Ge3La4Si (Cm) | BEEF-vdW | density of states within about 0.2 eV of the Fermi level 0.922 states/eV per atom
InNb6Ti (Amm2), under 4.5 GPa pressure | DFT-r2SCAN | volume 17.8 Å³ per atom
Mo3W (Fm-3m), under 5 GPa pressure | optB88-vdW | shear modulus (Hill average) 130.3 GPa | Young's modulus (Hill average) 340.3 GPa | elastic constant C11 505.6 GPa | elastic constant C12 183.9 GPa | elastic constant C44 113.2 GPa | Poisson's ratio (Hill average) 0.305
LaSb5Y4 (I4/m) | mBEEF (remark: doubtful: it includes the strain energy of another functional's geometry) | formation energy -1.31 eV per atom
V5Ru4Co (P4/mmm) | DFT-PBEsol | spin polarisation near the Fermi level -7.70 % | largest spin moment on one atom 0.882 μB
C5Hf2WZr2 (R-3m) | DFT-PBEsol | theoretical band gap 0.00 eV
La5Pb4 (C2/m) | DFT-r2SCAN | mean distance from the Pb site to its first shell of neighbours 3.236 Å
MoO6W2 (P-31m) | HSE03 | volume 10.6 Å³ per atom